First-principles data

r2SCAN+rVV10 with HSE06 band edges predicts that the cubic Cu(100)/rhombohedral Ba3W2O9(01-12) contact (remark: this method failed a lab check: a barrier's change between two metals on one substrate) has an electron barrier height of 1.25 eV and a hole barrier height of 3.68 eV. r2SCAN+rVV10 with HSE06 band edges predicts that monolayer arsenene on TiC(100) (remark: this method failed a lab check: a barrier's change between two contacts, against spectra) has an electron barrier height of 0.706 eV and a hole barrier height of 1.40 eV. r2SCAN+rVV10 with HSE06 band edges gives the cubic TiC(100)/tetragonal BaHfN2(001) contact (remark: this method failed a lab check: a barrier's change between two metals on one substrate) an electron barrier height of 0.162 eV and a hole barrier height of 1.98 eV. r2SCAN+rVV10 with HSE06 band edges predicts that the tetragonal Nb4N5(100)/hexagonal InN(0001)A contact (remark: this method failed a lab check: a barrier's change between two metals on one substrate) has an electron barrier height of -0.785 eV and a hole barrier height of 1.47 eV. r2SCAN with HSE06 band edges gives a PdGe contact on SiGe(100) an electron barrier height of 0.878 eV and a hole barrier height of 0.156 eV. r2SCAN+rVV10 with HSE06 band edges predicts that the orthorhombic ZrSi2(010)/cubic Rb2TeCl6(100) contact (remark: this method failed a lab check: a barrier's change between two metals on one substrate) has an electron barrier height of 1.27 eV and a hole barrier height of 1.81 eV. r2SCAN+rVV10 with HSE06 band edges predicts that the cubic ZrN(100)/orthorhombic CdP2(010) contact (remark: this method failed a lab check: a barrier's change between two metals on one substrate) has an electron barrier height of 0.917 eV and a hole barrier height of 1.20 eV. r2SCAN+rVV10 with HSE06 band edges gives the tetragonal Mn2Au(001)/cubic RuGe(100) contact (remark: this method failed a lab check: a barrier's change between two metals on one substrate) an electron barrier height of 0.328 eV and a hole barrier height of 0.221 eV. r2SCAN+rVV10 with HSE06 band edges gives the cubic VN(100)/monoclinic Y2GeO5(10-1) contact (remark: this method failed a lab check: a barrier's change between two metals on one substrate) an electron barrier height of 1.61 eV and a hole barrier height of 4.25 eV. r2SCAN+rVV10 with HSE06 band edges gives the orthorhombic SrRuO3(010)/tetragonal PrSF(001) contact (remark: this method failed a lab check: a barrier's change between two metals on one substrate; 4f levels left out) an electron barrier height of 1.89 eV and a hole barrier height of 0.190 eV. r2SCAN with HSE06 band edges predicts that a Ni2Ge contact on Ge(110) has an electron barrier height of 0.660 eV and a hole barrier height of -0.00750 eV. r2SCAN+rVV10 with HSE06 band edges predicts that the hexagonal YCu5(10-10)/rhombohedral CaPtF6(01-12) contact (remark: this method failed a lab check: a barrier's change between two metals on one substrate) has an electron barrier height of 1.18 eV and a hole barrier height of 3.46 eV.